* CoNiCu3 [I4mm], (110) surface, 5.3 Å film: r2SCAN E$_{surf}$ 2.04 J m⁻²
* SmTlSe$_{2}$(11-20) surface [No. 166], d$_{slab}$ = 4.2 Å: r2SCAN E$_{surf}$ 0.43 J m⁻²
* YCo$_{2}$Zn(11-20) surface [No. 160], d$_{slab}$ = 6.0 Å: SevenNet-l3i5 (machine-learned potential) E$_{surf}$ 1.48 J m⁻²
* Ni2AuSn2Sb2 [R-3m], (10-11) surface, 11.0 Å film: MACE-MPA-0 (machine-learned potential) E$_{surf}$ 0.44 J m⁻²
* LaRhGa [P63/mmc], (11-20) surface, 6.5 Å film: HSE06 (remark: doubtful: it includes the strain energy of another functional's geometry) E$_{surf}$ 1.26 J m⁻²
* LaPdNiSb2 [P4/nmm], (100) surface, 9.1 Å film: LDA (remark: doubtful: it includes the strain energy of another functional's geometry) E$_{surf}$ 1.07 J m⁻²
* Mg$_{5}$Cu(10-10) surface [No. 189], d$_{slab}$ = 4.6 Å: PBEsol E$_{surf}$ 0.87 J m⁻²
* ThCuPO [P4/nmm], (100) surface, 7.7 Å film: HSEsol (remark: doubtful: it includes the strain energy of another functional's geometry) E$_{surf}$ 1.60 J m⁻²